PET-OMat-S (machine-learned potential) gives the Ir_Pt defect (next to 8 Pt and 4 V) in tetragonal V2Pt3 (I4/mmm) (1/15 substitution) a substitution energy of 0.24 eV.
DFT-HSE06 gives Hf substituting for Mo in MgMoN2 (P63/mmc) (5.56% Hf) a calculated largest energy gap near the Fermi level of 0.741 eV and a calculated E_gap (HOMO-LUMO) of 0.000 eV.
optPBE-vdW gives a (100)-oriented tetragonal La2RuZn4 surface (P4/nmm) (film thickness 7.1 Å) a density of electronic states g(E) within roughly 0.2 eV on either side of the Fermi level of 0.491 states/eV per atom.
PET-OMat-S (machine-learned potential) gives tetragonal Ti2IrGe2 (P4/mnc) a minimum optical phonon frequency ω_min at the Γ point (imaginary modes negative) of 59.61 cm⁻¹.